r2SCAN+rVV10 predicts that In2NP (space group Pmc21) (remark: without LO-TO splitting) has a maximum zone-center phonon frequency (no LO-TO splitting) of 528 1/cm.